We ran DFT-r2SCAN on nitrogen diffusing interstitially in NbAl3 in I4/mmm (remark: not checked against measurements) and found that its migration barrier for diffusion in three dimensions (without zero-point energy) is 1.40 eV and its migration barrier for diffusion in three dimensions (with zero-point energy) is 1.38 eV.
When boron diffusing interstitially in Ti2AlN in P6_3/mmc is calculated with DFT-r2SCAN (remark: not checked against measurements), the migration barrier for diffusion in three dimensions (without zero-point energy) is 5.04 eV and the migration barrier for diffusion in three dimensions (with zero-point energy) is 5.08 eV.
When fluorine diffusing interstitially in TiB2 in P6/mmm is calculated with DFT-r2SCAN (remark: not checked against measurements), the migration barrier for diffusion in three dimensions (without zero-point energy) is 2.36 eV and the migration barrier for diffusion in three dimensions (with zero-point energy) is 2.33 eV.
When B migration by the interstitial mechanism in Ta4N5 in I4/m is calculated with RPBE on rescaled r²SCAN geometries (remark: not checked against measurements; the barrier for three-dimensional diffusion is at rougher settings; one hop wasn't confirmed by a DFT saddle, so a barrier may be higher; a lower path may have been missed), the migration barrier for diffusion in three dimensions (without zero-point energy) is 3.17 eV and the migration barrier for diffusion in three dimensions (with zero-point energy from r2SCAN) is 3.14 eV.
When bromine diffusing interstitially in TaC in Fm-3m (stable configuration: substitutional Br on the C sublattice plus the ejected C atom) is calculated with RPBE on rescaled r²SCAN geometries (remark: not checked against measurements; the small cell strains the interstitial, raising its energy; the small cell strains the saddle, raising its energy; a lower path may have been missed), the migration barrier for diffusion in three dimensions (without zero-point energy) is 4.25 eV and the migration barrier for diffusion in three dimensions (with zero-point energy from r2SCAN) is 4.25 eV.
When fluorine diffusing interstitially in HfC in Fm-3m (stable configuration: substitutional F on the C sublattice plus the ejected C atom) is calculated with DFT-r2SCAN (remark: not checked against measurements; reaching this path from the most stable site may cost more), the migration barrier for diffusion in three dimensions (without zero-point energy) is 2.75 eV and the migration barrier for diffusion in three dimensions (with zero-point energy) is 2.77 eV.
We ran PBEsol on rescaled r²SCAN geometries on B migration by the interstitial mechanism in V in Im-3m (remark: the same calculation in r2SCAN missed its lab check on diffusivities; run without spin, though r2SCAN would give the crystal moments) and found that its migration barrier for diffusion in three dimensions (without zero-point energy) is 0.53 eV and its migration barrier for diffusion in three dimensions (with zero-point energy from r2SCAN) is 0.50 eV.
We ran DFT-r2SCAN on carbon diffusing interstitially in W in Pm-3n (remark: this method missed its lab check on diffusivities) and found that its migration barrier for diffusion in three dimensions (without zero-point energy) is 0.81 eV and its migration barrier for diffusion in three dimensions (with zero-point energy) is 0.78 eV.
We ran r²SCAN+rVV10 on rescaled r²SCAN geometries on bromine diffusing interstitially in IrAl in Pm-3m (remark: not checked against measurements; the real crystal is probably full of vacancies, unlike this ideal one; the small cell strains the interstitial, raising its energy; the small cell strains the saddle, raising its energy; the path seems to pass a lower site, so the real barrier is higher) and found that its migration barrier for diffusion in three dimensions (without zero-point energy) is 1.06 eV and its migration barrier for diffusion in three dimensions (with zero-point energy from r2SCAN) is 1.05 eV.
We ran RPBE on rescaled r²SCAN geometries on argon diffusing interstitially in PtAl2 in Fm-3m (stable configuration: substitutional Ar on the Pt sublattice plus the ejected Pt atom) (remark: not checked against measurements; the lowest interstitial has a host atom off its site, which may take a high barrier to reach; in the undisturbed crystal it would dissolve less, bind to vacancies much more strongly and perhaps move faster; the saddle has a very soft mode, so its vibrations are rough; reaching this path from the most stable site may cost more) and found that its migration barrier for diffusion in three dimensions (with zero-point energy from r2SCAN) is 1.51 eV.
We ran r²SCAN+rVV10 on rescaled r²SCAN geometries on Cl migration by the interstitial mechanism in Pd2Si in P-62m (on the way Cl takes a site of Pd and pushes that atom out) (remark: not checked against measurements; the whole cell distorts at a saddle, so it may depend much on the cell's size; the small cell strains the saddle, raising its energy; one hop wasn't confirmed by a DFT saddle, so a barrier may be higher; a lower path may have been missed) and found that its migration barrier for diffusion in three dimensions (without zero-point energy) is 2.34 eV and its migration barrier for diffusion in three dimensions (with zero-point energy from r2SCAN) is 2.33 eV.
We ran DFT-r2SCAN on helium diffusing interstitially in TiAl3 in I4/mmm (remark: not checked against measurements) and found that its migration barrier for diffusion in three dimensions (without zero-point energy) is 0.96 eV and its migration barrier for diffusion in three dimensions (with zero-point energy) is 0.90 eV.
When sulfur diffusing interstitially in Pt in Fm-3m is calculated with DFT-r2SCAN (remark: not checked against measurements; run without spin, though r2SCAN would give the crystal moments; the small cell strains the interstitial, raising its energy; the small cell strains the saddle, raising its energy), the migration barrier for diffusion in three dimensions (without zero-point energy) is 0.96 eV and the migration barrier for diffusion in three dimensions (with zero-point energy) is 0.93 eV.
We ran RPBE on rescaled r²SCAN geometries on S migration by the interstitial mechanism in Mo2C in Pbcn (at rest S takes a site of C and pushes that atom out) (remark: not checked against measurements; the lowest interstitial has a host atom off its site, which may take a high barrier to reach; in the undisturbed crystal it would dissolve less, bind to vacancies more strongly and perhaps move faster; reaching this path from the most stable site may cost more) and found that its migration barrier for diffusion in three dimensions (without zero-point energy) is 2.47 eV and its migration barrier for diffusion in three dimensions (with zero-point energy from r2SCAN) is 2.47 eV.
When boron diffusing interstitially in Ti2N in P4_2/mnm is calculated with r²SCAN+rVV10 on rescaled r²SCAN geometries (remark: not checked against measurements), the migration barrier for diffusion in three dimensions (without zero-point energy) is 2.77 eV and the migration barrier for diffusion in three dimensions (with zero-point energy from r2SCAN) is 2.75 eV.